[GGA-PBE] MgZnSe2(11-20) [P3m1], 4.1 Å film: surface energy = 0.29 J/m²
[GGA-PBE] wurtzite GaAs [P63mc], under -1.2% of biaxial strain in the (0001) plane: theoretical widest gap near the Fermi level = 0.260 eV, theoretical gap between filled and empty levels = 0.260 eV [experiment: unstrained GaAs (cubic, F-43m): band gap 1.35 eV]
[r2SCAN+rVV10] Bi2InSbS2Te4, Zr at the Bi position (Zr_{Bi}) (site 2 of 2) in a sheet, 1 in 4 (remark: doubtful): theoretical widest gap near the Fermi level = 0.296 eV, theoretical gap between filled and empty levels = 0.131 eV
[GGA-PBE] Cu5NiAl2 [Pn-3m]: energy of formation = -0.22 eV per atom
[PBE+D3(BJ)] As2Se3 [C2/m], free-standing 2D crystal, 2 layers: theoretical band gap = 0.72 eV [experiment: bulk As2Se3 (amorphous): optical gap 1.75 eV (approximate)]
[r²SCAN] Y2AlGaO6 [R3]: elastic constant C33 = 144.8 GPa, elastic constant C44 = 99.39 GPa, highest zone-centre vibration of the computed cell = 751.9 cm⁻¹, Poisson's ratio (Hill average) = 0.256, longitudinal speed of sound in a polycrystal = 6.797 km/s, transverse speed of sound in a polycrystal = 3.895 km/s
[GGA-PBE] NiAgIn3(11-20) [P3m1], 4.6 Å film: surface energy = 0.59 J/m²
[GGA-PBE] Ga2AlN2P [P3m1], Ge at the Ga position (Ge_{Ga}) (next to 4 N), 25% Ge: lattice constant a = 3.468 Å, lattice constant c = 16.65 Å, mean distance from the doped site to its 4 nearest neighbours = 2.030 Å, change in volume per atom = 2.559 %
[GGA-PBEsol] LiCuS(101) [P42/mmc], 6.4 Å film: ionization potential = 3.54 eV
[revPBE+D3(BJ)] BiSbTe3 [P2/m], free-standing 2D crystal, 1 layer: electron affinity = 4.18 eV
[r²SCAN] body-centered cubic Sr(001), 21.0 Å film: theoretical band gap = 0.00 eV [experiment: bulk Sr (fcc, Fm-3m): band gap 0 eV (a metal, no gap)]
[revPBE] AlGa2PAs2(100) [Imm2], 8.0 Å film: electron affinity = 3.94 eV
[r2SCAN+rVV10] Si3N4, (0001)-cut slab, about 7 Å thick, with Sb for the outermost N: ionization potential = 5.44 eV
[r²SCAN] MgO, (001)-cut slab, about 8 Å thick: lattice constant a = 2.966 Å, mean distance to the nearest neighbour = 2.089 Å, height between the outermost atoms = 6.340 Å
[GGA-PBE] K4ZnP2 [R-3m], neutral P vacancy, 28-atom cell, from the pure elements: defect formation energy = 2.57 eV
[GGA-PBEsol] Co2PtNiAl4(110) [P4/mmm], 9.9 Å film: surface energy = 2.03 J/m²
[r²SCAN] Ga2Al3Sb5 [Imm2]: theoretical smallest direct gap = 1.225 eV
[SCAN] RbNaLi2O2 [Pmn21], (100) surface, 6.9 Å film: electron affinity = 1.24 eV
[GGA-PBEsol] GaLuO3 [R3c]: static permittivity = 15.4
[GGA-PBEsol] Tl2BiAsCl8 [Immm]: mean electron mass = 0.44 electron masses
[vdW-DF-cx] V2FeCoPd6Ni6 [I-42m] (remark: doubtful: it includes the strain energy of another functional's geometry): energy of formation = -0.08 eV per atom
[GGA-PBEsol] NbWTi2O8 [Immm]: density = 6.359 g/cm³, mean distance to the nearest neighbour = 1.973 Å, lattice constant a = 5.800 Å, lattice constant b = 6.619 Å, lattice constant c = 6.808 Å, mean distance from W to its 6 nearest neighbours = 1.991 Å
[rev-vdW-DF2] NbSeTe [P63mc], free-standing 2D crystal, 2 layers: theoretical band gap = 0.00 eV
[PBE+D3] AgO4I [I-42m], (100) surface, 13.0 Å film (remark: doubtful: it includes the strain energy of another functional's geometry): surface energy = 0.39 J/m²